| Compound | Symmetry | Case | Method | Remark | Result |
|---|---|---|---|---|---|
| polar orthorhombic HfO2 (space group 29) with cation-site Ba at 6.25% and compensating O vacancies on 3.12% of the O sublattice | - | lattice-matched to the polar phase's (111) plane under -2% biaxial strain, own minimum-energy orientation, cation disorder from a single Hf30Ba2O62 SQS | PBEsol | not checked against measurements | energy relative to the polar Pca21 film 0.0 meV per formula unit |
| antipolar o-HfO2 (Pbca) with 12.5% Gd cation substitution compensated by 3.12% vacancies on the O sublattice | - | lattice-matched to the polar phase's (111) plane under +2% biaxial strain, own minimum-energy orientation, cation disorder from a single Hf28Gd4O62 SQS | r2SCAN+rVV10 | - | volume per cation site 34.61 Å³; mean in-plane stress (positive if tensile) 5.5 GPa |
| the gas-phase abstraction Rh(MeCp)(chd) + CH3 → Rh(cyclo[CH2CHCHCHCHCH])(MeCp) + CH4 | - | chd: 1,3-cyclohexadiene | ωB97X-D3(BJ) | - | Hirshfeld charge on the Rh in the first product 0.30 e; C-H distance (new bond in the second product) 1.10 Å; C-H Mayer bond order (new bond in the second product) 1.00; Hirshfeld charge on the C in the second product -0.17 e |
| a-In-Zn-O (cation ratio In:Zn = 1:5) | - | Zn atom (bonded to 3 O; 3.85 Å from the defect) at an O vacancy (charge 0; the missing O was bonded to 1 In and 3 Zn; nearest metals Zn at 1.7 Å, In at 1.8 Å, Zn at 2.1 Å, Zn at 2.2 Å and Zn at 3.2 Å) | r²SCAN | not checked against measurements; a learned potential made the glass; includes a lasting rearrangement of the glass; with the core hole its sign may differ | initial-state Zn 1s binding-energy shift (relative to its element's mean in the defect-free film) 0.87 eV; initial-state Zn 1s binding-energy shift (relative to the same atom without the defect) 0.09 eV |
| theta-Al2O3 | - | Hf_Al center, 6-fold O-coordinated Al site, mean distance 1.93 Å, total magnetic moment 1 μB for q = 0 and 0 μB for q = -1 | DD-r2SCAN | such values missed their lab check | relaxation energy (charge 0, from the geometry of charge -1) 1.82 eV; Huang Rhys factor (charge 0, from the geometry of charge -1) 49; effective phonon energy (charge 0, along the 0/-1 configuration coordinate) 32 meV; relaxation energy (charge -1, from the geometry of charge 0) 1.83 eV; Huang Rhys factor (charge -1, from the geometry of charge 0) 35; effective phonon energy (charge -1, along the 0/-1 configuration coordinate) 47 meV |
| TaC | Fm-3m | Fe_C center, Δμ_i ≤ 0 and vacancy E_f ≥ 0 as the only bounds on the rich limits, no limits from other compounds | optB86b-vdW on r2SCAN geometries | not checked against measurements | solution energy (Ta-rich, Fe from bulk Fe) 3.09 eV; solution energy (C-rich, Fe from bulk Fe) 3.69 eV |
| amorphous In-Ga-Zn-O (In:Ga:Zn = 2:3:1) | - | In atom (bonded to 5 O; 4.00 Å from the defect) at an O vacancy (charge 0; the missing O was bonded to 2 In, 1 Ga and 1 Zn; nearest metals In at 1.9 Å, Ga at 2.2 Å, Zn at 2.4 Å, In at 2.8 Å and Ga at 3.5 Å) | LAK on r2SCAN geometries | such values missed their lab check, which had only other elements; a learned potential made the glass | quadrupole coupling C_Q of ¹¹⁵In 161 MHz |
| Zn-substituted Si3Ge (P-4m2, 2.08% of Si atoms replaced, dopant density 7.5×10²⁰ cm⁻³) | - | ordered alloy host, neutral periodic dopants, site surrounded by 2 Si and 2 Ge, undoped r2SCAN lattice kept, Wyckoff site symmetry mm2, no SOC | LAK on r2SCAN geometries | not checked against measurements; another form is close in energy, and other methods may prefer it; its carriers are neither clearly free nor bound; the valence band edge is ill-defined | shift on doping of the lowest level into which the valence band edge splits (minority spin) -0.515 eV; spectral weight of the lowest level into which the valence band edge splits (minority spin) 14 %; shift on doping of the second-lowest level into which the valence band edge splits (minority spin) 0.240 eV; spectral weight of the second-lowest level into which the valence band edge splits (minority spin) 43 %; shift on doping of the third-lowest level into which the valence band edge splits (minority spin) 0.418 eV; spectral weight of the third-lowest level into which the valence band edge splits (minority spin) 35 % |
| bare Mo(110) | - | surface Mo atom (bonded to 10 Mo, and to Hf of the adsorbate; 0.1 Å below the adsorbate-free surface's top heavy atom) beside intact adsorbed Hf(OtBu)4, coverage 0.65 per nm² | r2SCAN+rVV10 | - | shortest bond length Mo-Mo 2.63 Å; longest bond length Mo-Mo 3.27 Å; bond length Mo-Hf (to the adsorbate) 2.78 Å |
| amorphous In-Ga-Zn oxide (In:Ga:Zn = 4:1:1) | - | In atom (bonded to 6 O; 3.00 Å from the defect) at an O vacancy holding two H (charge 0; as two H on metals; the missing O was bonded to 3 In; nearest metals In at 2.1 Å, In at 2.2 Å, In at 2.2 Å, In at 3.0 Å and In at 3.4 Å) | r²SCAN | such values missed their lab check, which had only other elements; a learned potential made the glass; the sign means little, as η is near 1 | quadrupole coupling C_Q of ¹¹⁵In 202 MHz; field-gradient asymmetry η 0.94 |
| bare β-Si3N4(0001) | - | reaction H2O → OH* + H* (dissociative adsorption), simulation box cross-sectional area: 1.50 nm2 | r2SCAN+rVV10 | - | highest occupied level of the slab (before the step, relative to vacuum) -6.21 eV; lowest unoccupied level of the slab (before the step, relative to vacuum) -3.34 eV |
| 2H-WSe2 | P63/mmc | Nb_W-V_Se, 2H polytype, at the measured lattice, charge -1, atom: Nb with 5 Se at 2.54 to 2.57 Å and 4 W at 3.11 to 3.27 Å, part of the defect | r2SCAN ΔSCF | such values missed their lab check, which had only other elements | core-level Nb 3d binding-energy shift (relative to Nb on W's site at charge -1) 0.09 eV; initial-state part of the Nb 3d shift (relative to Nb on W's site at charge -1) 0.13 eV; final-state (screening) part of the Nb 3d shift (relative to Nb on W's site at charge -1) -0.04 eV |
| additional Ir atom in phosphosilicate glass (PSG) containing one P atom for every eight Si atoms | - | average of the lowest-energy sites of the cells | HSE06 on r2SCAN geometries | not checked against measurements; the glass is a bond-switching model | transition level above valence band (+3/+2) 0.12 eV; transition level above valence band (+2/+1) 2.25 eV; transition level above valence band (+1/0) 2.84 eV; transition level above valence band (0/-1) 5.06 eV |
| SiC | F-43m | under isotropic tensile stress | r²SCAN | not checked against measurements | ideal hydrostatic tensile strength (first peak of the true stress) 40.0 GPa; engineering mean linear strain at the peak stress 16 %; ratio of the ideal strength to the triaxial modulus 3B 0.059 |
| NH3-assisted Si(NH2)F2-NHSiH3 + H2O reaction (aqueous Si–N cleavage, silicon nitride cluster model) | - | associative attack at 1 molar etchant, with 3 more water molecules included explicitly | ωB97M-V/C-PCM//B3LYP-D4 | this method missed its lab check; the change with temperature is unreliable; ωB97M-V's Si-N barriers are far below those from measured etch rates | log10 of the Eyring rate per bond in s⁻¹ (80 °C, 1 mol/L of etchant) 4.1 |
| w-AlN | - | Pt_i center, neutral defects, 1 × 10²⁰ cm⁻³, directionally averaged | PBEsol (partly with r2SCAN force constants) + T-matrix and Boltzmann transport | the same calculation in r2SCAN missed its lab check | lattice thermal conductivity at 200 K 79.9 W/(m K); lattice thermal conductivity at 400 K 61.9 W/(m K); lattice thermal conductivity at 600 K 49.7 W/(m K) |